Computed values

Crystal & Symmetry & Case & Method & Volume [Å³/atom] \\
\hline
Bi3SbPO4Cl & No. 8 & +1.2% (001) biaxial strain & DFT-PBE & 19.5 \\